Calculated properties

At the WC level, HfTi₂Ir₉ (P-3m1) (remark: doubtful: it includes the strain energy of another functional's geometry) shows an energy of mixing ΔE_mix (reference states: TiIr₃ and HfIr₃, both in space group Pm-3m) of 10.26 meV per atom.